Computed values

compound & space group & system & functional & density of states within about 0.4 eV of the Fermi level [states/eV per atom] \\
\hline
Zr$_{2}$Cu$_{2}$P$_{3}$ & P$\bar{1}$, triclinic & arsenic-on-phosphorus substitution (As$_{\mathrm{P}}$) (next to 4 Cu and 3 Zr), 1/12 substitution & r2SCAN & 0.345 \\
LaYAl$_{2}$ & P4/mmm, tetragonal & - & LDA & 0.512 \\